Q: What does r2SCAN+SOC give for L12 Pt3In?
A: The formation energy from the elements is -0.4 eV atom⁻¹.

Q: What does PBEsol give for LiTiNO (space group P-6m2)?
A: The average volume per atom is 10 Å³ per atom.